[vdW-DF-C09] Rb2ReF6 (No. 164): magnetic moment = 0.33 μB/atom
[PBE] MoGeSi (No. 107): formation energy = -0.30 eV/atom